First-principles data

rev-vdW-DF2//r²SCAN+rVV10 gives the reaction WF4* → WF3* + F* (further dissociation; following WF6 → WF5* + F* and then WF5* → WF4* + F*; the grafted W is bonded to five Co of the surface) on clean Co(0001) (lateral cell area of 0.84 nm²) (remark: not checked against measurements; a higher saddle may lie on the way) an activation energy Ea of 1.20 eV and an Ea,rev of 0.16 eV.

PBE0-D3(BJ)//ωB97X-D3(BJ) gives the gas-phase ligand exchange Ir(Me-amd)(CO)2 + Si2H6 → IrH(CO)2 + CH3NC(CH3)N(CH3)SiH2SiH3 (Me-amd: N,N'-dimethylacetamidinate) (remark: not checked against measurements) an enthalpy of the singlet transition state for step 2 of 2 relative to the separated reactants at 298 K of 42.4 kJ mol⁻¹.